Computed values

(20-23) grain boundary in ruthenium doped interstitially with oxygen at position 1 by DFT (r2SCAN) => ΔE_seg per defect -2.59 eV, grain-boundary energy γGB 0.391 J/m^2, excess volume 0.412 Å, specific GB resistivity γ 0.7408 fΩ m²
substitutional Sb at Ge site 5, coordinated by 2 Ti, 2 Ge and 2 Si, on the film side of the a-Ti0.50(Si,Ge)0.50/Si0.5Ge0.5 interface (wide sample 9) by PET-MAD (a learned potential, unrelaxed) => impurity segregation energy from the bulk -0.649 eV
oxygen on Pt(111) at +3% strain by BEEF-vdW (Quantum ESPRESSO, free layers: 2, k points: 12, layers: 4) => E_ads(O) at 1/4 ML -1.25 eV, incremental adsorption energy of O from 1/4 to 1/2 ML coverage -0.836 eV, differential O chemisorption energy (1/2 → 1 ML) 0.122 eV, work function change at 1/4 ML 0.23 eV
interfacial C hopping in -6.0%-strained Si(111)/SiO2 (model A, path Si⁰-Si¹⁺-O, entry 76: r(Si-Si) = 2.44 Å, θ(Si-O-Si) = 151°) by PET-MAD (a learned potential) => energy change ΔE of the diffusion jump 2.68 eV, diffusion barrier 2.86 eV
O migration along Si⁴⁺–NH–Si⁴⁺ (NH substituting for O) in amorphous SiO2 (model G, across site 21, Si–O–Si angle 130°) by r²SCAN (VASP, relaxed, test path: True) => E_f (relative to the atom in c-Si) 2.63 eV, diffusion barrier 1.28 eV
(10-11) ruthenium grain boundary with one atom removed from the small-volume site per 2-fold cell by r²SCAN (our DFT code, relaxing) => ΔE_seg per defect -0.794 eV, grain-boundary energy γGB 1.84 J/m^2, excess volume 0.361 Å, specific GB resistivity γ 0.5882 fΩ m²
Cu Σ27(115) with C_i at GB site 1 (2× cell) by r²SCAN (our DFT code, relaxing) => ΔE_seg per defect -0.975 eV, grain-boundary energy γGB 0.323 J/m^2, excess volume 0.305 Å
O2 on the oxygen-precovered (110) surface of niobium (1/2 monolayer O) by the mean of r²SCAN and BEEF-vdW => energy barrier for O2 dissociation 0.00 eV, O2 dissociative chemisorption energy -8.25 eV, surface work function (WF) before interaction with the incident O2 5.01 eV
C migration along S_O-Si⁴⁺-O at the Si(110)/SiO2 interface under -0.1% strain (model A, around site 7, Si-O-Si angles 128° and 145°) by PET-MAD (a learned potential) => E_f (relative to the atom in c-Si) 3.36 eV, energy change ΔE of the diffusion jump 1.71 eV
Ga for Si in plane 5 (site 1, with 4 Si as neighbours) at a contact of amorphous Ti0.50Si0.50 on Si, sample 1 by HSE06 (our DFT code, unrelaxed) => impurity segregation energy from the bulk -0.705 eV, n-SBH change 1.07 eV
chemisorbed oxygen on Rh(111) dosed at 200 K with 1.5 L of O2 by kinetic Monte Carlo on BEEF-vdW (Quantum ESPRESSO) => Θ(O) 0.33 ML
Na hopping along O-Si⁴⁺-O in amorphous SiO2, model D (around 18: Si-O-Si 116° and 148°) by PET-MAD (a learned potential) => E_f (relative to the atom in c-Si) -4.25 eV, energy change ΔE of the diffusion jump 1.65 eV
O adsorbed on an Al/V/Al(111) sandwich structure strained by -4.9% by the mean of r²SCAN and BEEF-vdW => E_ads(O) at 1/4 ML -3.96 eV, incremental adsorption energy of O from 1/4 to 1/2 ML coverage -4.16 eV, differential O chemisorption energy (1/2 → 1 ML) -4.69 eV, work function change at 1/4 ML 0.17 eV, ν⊥(O) at 1/4 ML 442 cm-1, energy cost of switching the first and second atomic layers with O on the surface 0.66 eV atom⁻¹
Σ17(410) boundary in copper whose small-volume substitutional site is occupied by sulfur by DFT (r2SCAN) => ΔE_seg per defect -0.975 eV, grain-boundary energy γGB 0.387 J/m^2, excess volume 0.839 Å, specific GB resistivity γ 0.6338 fΩ m²
reaction in which GeH(SiH3) inserts into the bond between H3C and SiH3 by OrbMol (a learned potential, on PBE0 structures) => ΔE‡_ins 52.86 kJ mol⁻¹, energy of reaction -156.71 kJ mol⁻¹, singlet–triplet gap of the inserting species 61.32 kJ mol⁻¹
O hopping along NH(for O)-Ge(for Si⁴⁺)-CH2(for O) in amorphous SiO2, model B (around 14: Si-O-Si 124° and 133°) at -2.1% strain by hybrid DFT (HSE06) => E_f (relative to the atom in c-Si) 4.43 eV, energy change ΔE of the diffusion jump -2.44 eV, diffusion barrier 2.06 eV
oxygen on Ir(111) at +2% strain by the mean of r²SCAN and BEEF-vdW => E_ads(O) at 1/4 ML -1.75 eV, incremental adsorption energy of O from 1/4 to 1/2 ML coverage -1.39 eV, differential O chemisorption energy (1/2 → 1 ML) -0.652 eV, work function change at 1/4 ML 0.13 eV, ν⊥(O) at 1/4 ML 457 cm-1, energy cost of switching the first and second atomic layers with O on the surface 0.00 eV atom⁻¹
Al substituting for Si on the film side of the interface between Si and amorphous Ti0.50Si0.50 (sample 9, site 5, coordinated by 7 Ti and 1 Si) by a tunnelling model on HSE06 + spin-orbit coupling => log₁₀ of contact resistivity ρc in Ω-cm² -8.06
Σ3(112) grain boundary in iridium with boron segregated to interstitial site 1, in a 2-fold cell by DFT (r2SCAN) => ΔE_seg per defect -1.67 eV, grain-boundary energy γGB 0.208 J/m^2, excess volume 0.340 Å, specific GB resistivity γ 0.5176 fΩ m²
reaction of F3Si-OCH3 with one HF molecule by OrbMol (a learned potential, on PBE0 structures) => reaction barrier height ΔE‡ 0.652 eV, reaction energy ΔE -0.224 eV
Σ5(310) grain boundary in Cu with a vacancy at the loose site in a 2-fold supercell by PET-MAD (a learned potential) => ΔE_seg per defect 0.102 eV, grain-boundary energy γGB 1.46 J/m^2, excess volume 0.610 Å
antimony jump along the Si²⁺–O–Si⁴⁺ bridge at a rough interface between Si(001) and SiO2 (across 27, Si–O–Si angle of 160°) by HSE06 (CP2K, on relaxed structures, mesh: 1) => E_f (relative to the atom in c-Si) 2.71 eV, diffusion barrier 0.227 eV
reaction in which SiHCl inserts into the bond between H3Si and SiH3 by r²SCAN (PySCF) => ΔE‡_ins 1.86 kJ mol⁻¹, energy of reaction -202.61 kJ mol⁻¹, singlet–triplet gap of the inserting species 103.00 kJ mol⁻¹
elementary diffusion step of phosphorus along O–Si(IV)–O at the SiO2/Si(111) interface with +3.0% applied strain (model A, around site 36, Si–O–Si bridge angles 159° and 132°) by PET-MAD (a learned potential) => energy change ΔE of the diffusion jump 0.786 eV, diffusion barrier 1.71 eV